the reaction SiI2N(C(CH3)(NCH3))(CH3)* → SiIN(C(CH3)(NCH3))(CH3)* + I* on Co/Si-terminated CoSi(100) by harmonic transition-state theory on RPBE//rev-vdW-DF2 (remark: an adsorbate has partly split; close to its periodic image, so may depend on the cell's size; the saddle has no imaginary mode on a rigid slab) → base-10 logarithm of the per-site reverse rate constant in s⁻¹ at 300 °C and unit coverages 5.0
reaction TiCpCl3* + H* → TiCpCl2* + HCl* on Si-terminated C49-TiSi2(021) (axes a < c < b) by harmonic transition-state theory on rev-vdW-DF2 (remark: this method missed its lab check on barriers; the surface itself rearranges; only an estimate, as no saddle converged) → base-10 logarithm of the per-site reverse rate constant in s⁻¹ at 300 °C and unit coverages 2.6
the reaction CCHCHCHCCC* → CCHCHCHC* + C2* on Al/Co-terminated CoAl(110) by harmonic transition-state theory on RPBE//rev-vdW-DF2 (remark: the program warned about an electronic state) → base-10 logarithm of the per-site reverse rate constant in s⁻¹ at 300 °C and unit coverages 2.3
the reaction Nb(CH2)(CH3)2Cl2* → Nb(CH3)2Cl2* + CH2* on Si-terminated NbSi2(10-12) by harmonic transition-state theory on optB88-vdW//rev-vdW-DF2 (remark: the same calculation in rev-vdW-DF2 missed its lab check on barriers; the surface itself rearranges; the barrier may be far too high, as the path may not begin at the reactant's lowest pose) → base-10 logarithm of the per-site reverse rate constant in s⁻¹ at 300 °C and unit coverages -3.1
decomposition of MoBr2* to MoBr* + Br* over silicon-terminated tetragonal MoSi2(112) with preadsorbed oxygen (12.1 atoms/nm²), in-plane cell area 1.24 nm² by harmonic transition-state theory on rev-vdW-DF2 (remark: this method missed its lab check on clean surfaces' barriers; the surface itself rearranges; the layer rearranges into a higher form than its reference, and a lower one may exist; the layer has a lower arrangement that the search missed; the saddle has no imaginary mode on a rigid slab; may include a further rebuilding of the surface; the products may have a lower form, or attract) → base-10 logarithm of the per-site reverse rate constant in s⁻¹ at 300 °C and unit coverages 6.7
ZnCl2* → ZnCl* + Cl* on Rh(111) already carrying 11.9 × 10¹⁴ Zn adatoms/cm², in-plane cell area 1.01 nm² by harmonic transition-state theory on rev-vdW-DF2 (remark: this method missed its lab check on clean surfaces' barriers; the surface itself rearranges; the layer rearranges into a higher form than its reference, and a lower one may exist) → base-10 logarithm of the per-site reverse rate constant in s⁻¹ at 300 °C and unit coverages 11.4
cyclo[CH2CH2CH2CH2CHCH]_ads → cyclo[CH2CH2CH2CHCHCH]_ads + H_ads at the iridium (111) surface by harmonic transition-state theory on RPBE//rev-vdW-DF2 → base-10 logarithm of the per-site reverse rate constant in s⁻¹ at 300 °C and unit coverages 5.5, log10 γ at 300 °C, γ = reaction probability per gas-surface collision -9.2
the reaction Sc(Cp)* → Sc(cyclo[CCHCHCHCH])* + H* on Al/Sc-terminated Al3Sc(111) precovered with 13.8 Al per nm², 1.16 nm² cell by harmonic transition-state theory on optB88-vdW//rev-vdW-DF2 (remark: the same calculation in rev-vdW-DF2 missed its lab check on clean surfaces' barriers; the surface itself rearranges) → base-10 logarithm of the per-site reverse rate constant in s⁻¹ at 300 °C and unit coverages 1.8
reaction AlH2(dmap)* → AlH(dmap)* + H* on Cu(111), dmap: 1-dimethylamino-2-propoxide by harmonic transition-state theory on r2SCAN+rVV10//rev-vdW-DF2 (remark: the same calculation in rev-vdW-DF2 missed its lab check on barriers) → base-10 logarithm of the per-site reverse rate constant in s⁻¹ at 300 °C and unit coverages 10.7, log10 γ at 300 °C, γ = reaction probability per gas-surface collision 0.0
reaction cyclo[C(CCH2)CCHCHCH]* → cyclo[C(C)CCHCHCH]* + CH2* on Ni/Si-terminated NiSi(111) by harmonic transition-state theory on RPBE//rev-vdW-DF2 (remark: the surface itself rearranges; the barrier may be too low, as DFT didn't follow the whole path) → base-10 logarithm of the per-site reverse rate constant in s⁻¹ at 300 °C and unit coverages 4.2
the reaction RuHCl3* → RuCl3* + H* on Al-terminated RuAl(100) by harmonic transition-state theory on optB88-vdW//rev-vdW-DF2 (remark: the same calculation in rev-vdW-DF2 missed its lab check on barriers; a bond is so stretched that an adsorbate may be little more than its pieces) → base-10 logarithm of the per-site reverse rate constant in s⁻¹ at 300 °C and unit coverages 7.9
the reaction NH3* + O* → NH2* + OH* on Si-terminated CoSi2(111) by harmonic transition-state theory on optB88-vdW//rev-vdW-DF2 (remark: the same calculation in rev-vdW-DF2 missed its lab check on barriers) → base-10 logarithm of the per-site reverse rate constant in s⁻¹ at 300 °C and unit coverages 8.1